Calculated properties

Formula & Space group & Case & Theory & Remark & Result \\
\hline
an O vacancy near the interface of amorphous ZrO2 on amorphous SiO2 & - & 5.6 Å into the amorphous SiO2 from interface 2, at a site bonded to 2 Si & HSE & one site in one model; includes a wider rearrangement of the stack; not converged with the cell's size; this method missed its lab check & +2/0 CTL referenced to the VBM of amorphous ZrO₂ 2.60 eV; EC − Et (+2/0, a-ZrO₂) 2.46 eV; +2/0 CTL referenced to the VBM of amorphous SiO₂ 3.11 eV; EC − Et (+2/0, a-SiO₂) 4.36 eV \\
N_2O≡Si• dangling bond with added H, near the Si₂N₂O/Si(001) interface & - & 3.4 Å into the a-Si₂N₂O from interface 2 & r²SCAN & one site in one model; this method missed its lab check & Si–H separation at charge state 0 1.432 Å; Si-H stretch harmonic vibrational frequency in the 0 charge state 2562 cm⁻¹; anharmonic Si-H stretch vibration wavenumber, q = 0 2514 cm⁻¹; harmonic Si–D stretching frequency, charge state 0 1843 cm⁻¹; Si-D local vibrational mode (LVM) frequency with anharmonic correction, charge state 0 1818 cm⁻¹ \\
α-cristobalite SiO₂(101) surface with 4.9 single silanol groups/nm² & - & reaction Mg-O-H* + Zr(NMe2)4 → Mg-O-Zr(NMe2)3* + HNMe2 (next cycle's ligand exchange; following O-H* + MgCp2 → O-Mg(C5H5)* + CpH and then O-Mg(C5H5)* + H2O → O-Mg(OH)* + CpH; the grafted Mg is bonded to two O and one OH of the surface), simulation box cross-sectional area: 1.63 nm2 & r2SCAN+rVV10 & the starting surface has a lower form & computed E_LUMO − E_HOMO of the thin slab before the step (surface states counted) 5.62 eV; computed band gap Eg of the thin slab with surface states at the transition-state geometry 3.59 eV \\
single F atom inserted into amorphous Ir₄₅Ta₅₅ & - & averaged over cells, tunneling neglected & PBEsol + harmonic transition-state theory on rescaled r2SCAN geometries and vibrations & not checked against measurements; a site's energy may be too low, if the glass itself settled; a most stable site has a host atom moved to another place, and a lower one may have been missed; the search's rougher settings may have chosen the wrong site or path; an unconverged hop may be higher; for H in metallic glasses such barriers are mostly above the measured ones; a learned potential made the glass; may be off by several orders of magnitude & lg(D/(m²·s⁻¹)) at 25 °C -46.6; lg(D/(m²·s⁻¹)) at 100 °C -38.6; lg(D/(m²·s⁻¹)) at 400 °C -24.4 \\
clean Pd(111) & - & O atom (bonded to H and C) of intact adsorbed HCOOH, at a coverage of 0.95/nm² & PBEsol ΔSCF on r2SCAN+rVV10 geometries & - & O 1s core-level binding energy (CLBE, Fermi-level reference, aligned to one measured peak) 533.00 eV \\
hexagonal La₂O₃ & - & defect pair of Hf on the La site and a vacancy on the La sublattice (Hf_{La}–V_{La}), minimum-energy configuration at every charge state & HSE & not checked against measurements & lowest principal elastic dipole moment at charge -2 and EF = Ev (positive sign: defect expands the lattice) 0.8 eV; intermediate principal value of the elastic dipole tensor (positive = expansive) for charge state -2, Fermi level at the VBM 6.1 eV; highest principal component of the elastic dipole tensor, P_max (charge state -2, Fermi level at the valence band maximum, positive for expansion of the host) 7.5 eV \\
gaseous Ba2(C9H10BN6)4 (C9H10BN6 has SMILES c1cnn([BH-](n2cccn2)n2cccn2)c1) & - & from the C2/c crystal, 2 f.u. per primitive cell, disorder replaced by an ordered model & rev-vdW-DF2 & - & electric dipole moment 0.00 D; lowest harmonic vibrational frequency 7 cm⁻¹; mean distance between bonded barium and nitrogen atoms 2.931 Å; mean distance between bonded barium and carbon atoms 3.198 Å \\
wurtzite GaN & - & defect pair of Sn on the Ga site and a N interstitial (Sn_{Ga}–Nᵢ), charge 0, C1 but nearly Cs symmetry, local vibrational mode: the 2nd highest of 4 & PBEsol at r2SCAN's lattice & - & ω_harm 767 cm⁻¹ \\
amorphous SiOCN with 11% H (modelled as Si40O40N18C10H14) & - & reaction Si-C + HCl → Si-Cl + H-C of one molecule with one Si-C bond, at one 1.88 Å bond picked as typical, with the attacked Si bonded to 2 O, 1 N and 1 C, and the leaving C to 4 Si at angles of 105°, 111° and 122° to the bond & r2SCAN+rVV10 & not checked against measurements; the glass is a bond-switching model & energy of the pre-reaction complex relative to the gas-phase molecule and the bare glass -0.47 eV \\
a-GaF₃ & - & ligand transfer F* + Sn(acac)2 → acac* + SnF(acac), which hands acac to a top Ga atom (originally bonded to 5 F), periodic surface cell, 1.39 nm² in area & ωB97M-V//r2SCAN+rVV10 & not checked against measurements; one site of one small amorphous model & lowest bound-state energy found, referenced to the separated reactants -3.18 eV; reaction energy from the strongest-bound state located to the separated products 2.02 eV \\
4H-SiC & P63mc & Pt on Si's site, 4H polytype, charge 0, spin 1, on the hexagonal site of Si, about Cs symmetry, nucleus: C with 4 Si at 1.88 to 1.89 Å, 4.76 Å from the atom with the most spin & HSE & the ground state is unsure & principal ¹³C hyperfine coupling constant of smallest magnitude 6.68 MHz; ¹³C hyperfine tensor eigenvalue with the second-largest absolute value 6.78 MHz; A(¹³C) principal value (largest in magnitude) 10.5 MHz; core-polarization contribution to the ¹³C isotropic hyperfine coupling constant -1.15 MHz \\
ordered In₀.₅Al₀.₅P & P4̄m2, no. 115 & interstitial Ti atom (Tiᵢ), best-case growth conditions for incorporation, μ_Ti = -1.89 eV with the elemental standard state as zero & r2SCAN with HSE06 band edges & a lower state may be missing; the defect may not keep this charge in a larger cell; not checked against measurements & formation energy at the VBM for charge state -2 9.27 eV \\
reaction Si₂H₆* + Cl* → SiH₃SiH₂* + HCl* on Si-terminated NbSi₂(101̄2) precovered with 9.1 Cl per nm² & - & slab area 1.53 × 10⁻¹⁴ cm² per cell & harmonic transition-state theory on RPBE//rev-vdW-DF2 & the surface itself rearranges; the layer rearranges into a lower form than its reference; the layer rearranges into a higher form than its reference, and a lower one may exist; an adsorbed state may be short-lived; the layer has a lower arrangement that the search missed; the barrier may be too high, as the path starts above the reactants' lowest state; the search may have missed a lower arrangement of the layer; may include a further rebuilding of the surface & log10 of the backward rate constant in site⁻¹ s⁻¹ at 300 °C and unit coverages 0.8 \\
Al₃Os₂ & I4/mmm, no. 139 & freestanding 1.34-nm-diameter nanowire oriented along the [100] direction, 32-atom Al₁₉Os₁₃ repeat unit, axial transport at 300 K, atomic-sphere projection & r²SCAN & magnetic here, unlike the bulk, perhaps spuriously; functionals differ widely on its moments; its moments gain little, and may vanish with more k-points & fraction of the ballistic conductance carried by undercoordinated atoms 83.0 % \\
bare (110)-oriented InAs substrate & - & etch step CHF3(g) → CHF2 (on 1 As) + F (on 1 In) (CHF3 breaking its C-F bond), simulation box with 1.57 nm² in-plane area & HSE06-D3(BJ)//r2SCAN+rVV10 & not checked against measurements & activation energy from the adsorbed state 1.53 eV; saddle-point energy relative to the separated-reactant asymptote 1.24 eV; Ea,rev 1.59 eV; overall activation barrier ΔE‡ (largest uphill difference between any state and a subsequent one) 1.53 eV \\
protolytic elimination of HF from W(NH₂)₂F₄ + NH₃ to form W(NH₂)₃F₃ in the gas phase & - & - & transition-state theory with Eckart tunneling on CCSD(T)//ωB97X-D3(BJ) & the same calculation in ωB97M-V missed its lab check on rates; its basis overbinds saddles with such heavy atoms, so the barrier is probably too low & decadic logarithm of the reaction rate constant in cm³ per molecule per second at 100 °C in the high-pressure limit -24.2; decadic logarithm of the reaction rate constant in cm³ per molecule per second at 200 °C in the high-pressure limit -22.1; decadic logarithm of the reaction rate constant in cm³ per molecule per second at 300 °C in the high-pressure limit -20.7; decadic logarithm of the reaction rate constant in cm³ per molecule per second at 400 °C in the high-pressure limit -19.8 \\